band alignment (HSE06, as a correction to r²SCAN) run on monoclinic Sc2HfO5 (10-1) (No. 15), against: GaAs (remark: about 0.4 eV less on a face of like energy) finished: limiting energy barrier from GaAs at the lowest-energy facet with the HSE06 hybrid functional = 1.79 eV
r2SCAN run on monoclinic Lu3C2 (40-1) (No. 12) finished: surface formation energy = 1.3 J/m2